Calculated properties

The (10-1) surface of Cs4RbSiBiAs2 (space group P21/m) was studied in r²SCAN, where its VBM depth below vacuum equals 1.7 eV.
Within r²SCAN+rVV10, a trigonal Ga$_3$P$_2$Se(0001) slab (space group P$\bar{3}$m1, No. 164) is found to have a VBM depth below vacuum of 4.5 eV.